compound, symmetry, functional, result
FeCoNi2, P4/mmm, r²SCAN, maximum on-site magnetic moment 3.04 Bohr magnetons; μ_0M_s 1.60 T; absolute spin polarisation at the Fermi level 54 %; energy by which FM order is favored over the best competing order 127 meV per magnetic atom
Ti2O3, Immm, r2SCAN+U, maximum on-site magnetic moment 0.64 Bohr magnetons; μ_0M_s 0.00 T